Simulation summary

Formula; System; Method; Remark; Result
amorphous InGaZnO4; "O atom (bonded to 2 In, 1 Ga and 1 Zn; 3.19 Å from the defect) at an O vacancy (charge 0; the missing O was bonded to 1 In and 3 Ga; nearest metals Ga at 1.8 Å, Ga at 2.3 Å, Ga at 2.3 Å, In at 2.4 Å and Ga at 3.6 Å)"; HSE06 on r2SCAN geometries; "such values missed their lab check; a learned potential made the glass; it may ionize in a larger cell"; quadrupole coupling C_Q of ¹⁷O 2.92 MHz
a-InGaZnO (In:Ga:Zn = 2:2:1); "O atom (bonded to 2 In, 1 Ga and 1 Zn; to 1 In, 1 Ga and 1 Zn without the defect; 3.24 Å from the defect) at interstitial H (charge -1; as a hydroxyl; nearest metals Ga at 2.4 Å, In at 2.6 Å, In at 2.7 Å, In at 3.2 Å and In at 3.2 Å)"; r2SCAN; "such values missed their lab check; a learned potential made the glass; metals trap two of the electrons, and in HSE06 such forms are almost never as stable as charge +1; includes a lasting rearrangement of the glass"; "quadrupole coupling C_Q of ¹⁷O 2.80 MHz; field-gradient asymmetry η 0.50"
a-InGaZnO (In:Ga:Zn = 10:1:1); O atom (bonded to 1 In and 2 Ga at 1.82 to 2.20 Å), quenched, defect-free, sample ID 1; r2SCAN with semicore states; "such values missed their lab check; a learned potential made the glass"; quadrupole coupling C_Q of ¹⁷O 4.64 MHz
a-InGaZnO (In:Ga:Zn = 3:1:1); "O atom (bonded to 2 In and 1 Zn; 3.16 Å from the defect) at interstitial H (charge +1; as a hydroxyl; nearest metals In at 2.4 Å, In at 2.5 Å, In at 2.6 Å, Ga at 3.1 Å and In at 3.1 Å)"; LAK on r2SCAN geometries; "such values missed their lab check; a learned potential made the glass"; quadrupole coupling C_Q of ¹⁷O 3.97 MHz
a-InGaZnO (In:Ga:Zn = 1:1:2); "O atom (of a hydroxyl; neighbours Zn at 1.94 Å (which has 4 O), Zn at 2.14 Å (5 O), Zn at 2.16 Å (4 O); H at 0.967 Å; 0.97 Å from the defect) at interstitial H (charge +1; as a hydroxyl; nearest metals Zn at 2.5 Å, Zn at 2.6 Å, Zn at 2.6 Å, Zn at 2.9 Å and Zn at 3.0 Å)"; HSE06 on r2SCAN geometries; "such values missed their lab check; a learned potential made the glass; includes a lasting rearrangement of the glass"; "quadrupole coupling C_Q of ¹⁷O -6.67 MHz; field-gradient asymmetry η 0.46"
a-InGaZnO (In:Ga:Zn = 3:1:2); O atom (bonded to 1 In, 1 Ga and 1 Zn at 1.82 to 2.13 Å), quenched, defect-free, sample ID 2; r2SCAN; "such values missed their lab check; a learned potential made the glass"; "quadrupole coupling C_Q of ¹⁷O 5.08 MHz; field-gradient asymmetry η 0.56"
a-InGaO (In:Ga = 2:1); "O atom (bonded to 3 In; to 3 In and 1 Ga without the defect; 3.95 Å from the defect) at an O vacancy (charge 0; the missing O was bonded to 3 In and 1 Ga; nearest metals In at 1.7 Å, In at 2.0 Å, Ga at 2.2 Å, In at 2.7 Å and Ga at 3.3 Å)"; HSE06 on r2SCAN geometries; "such values missed their lab check; a learned potential made the glass; includes a lasting rearrangement of the glass"; quadrupole coupling C_Q of ¹⁷O -1.61 MHz